Computed values

hydroxylated (-111) surface of monoclinic HfO2 with 2.3 terminal and 2.3 bridging OH groups per nm², surface Hf atom (bonded to 6 O, and to O of the adsorbate; 2.0 Å below the adsorbate-free surface's top heavy atom) beside reacted SiMe3(OMe) (split into C3H9Si (on O) and CH3O (on Hf)), coverage 0.76 per nm² by PBEsol ΔSCF on r2SCAN+rVV10 geometries (remark: its lab check passed, but had no case like this; its calibration, in a metal, may not carry over; other products may be lower; less sure for a transition metal in a compound) => hafnium 4f7/2 ionisation energy referred to the adsorbate-free surface's vacuum level after calibration against a single measured line 20.81 eV
α-cristobalite SiO2(101) slab with single (Q3) silanols at a coverage of 4.9 nm⁻², Hf atom (in C6H19HfN4; bonded to 3 N, and to 2 O of the surface) of the adsorbed product of the step O-Hf(NEtMe)3* + N2H4 → O-Hf(NEtMe)2(NHNH2)* + HNEtMe (earlier: Hf(NEtMe)4 binds at O-H and loses NEtMe as HNEtMe), coverage 0.61 per nm² by PBEsol ΔSCF on r2SCAN+rVV10 geometries (remark: its lab check passed, but had no case like this; its calibration, in a metal, may not carry over; the product may have lower forms; less sure for a transition metal in a compound) => hafnium 4f7/2 ionisation energy referred to the adsorbate-free surface's vacuum level after calibration against a single measured line 20.83 eV